crystal	space group	theory	average volume per atom [Å³/atom]
BiTi2O6	P-1, #2	r2SCAN+rVV10	12.3